r²SCAN+rVV10//rev-vdW-DF2 predicts that NH2NH adsorbed on Ru(10-15) precovered with 1.8 (EtCp) per nm² (1.69 nm² cell) (remark: the same calculation in rev-vdW-DF2 missed its lab check on clean surfaces; the clean surface was searched harder than the layer; the clean surface's cell may differ in width) has a coverage-induced change in adsorption energy from the clean surface (positive if weaker) of 0.23 eV.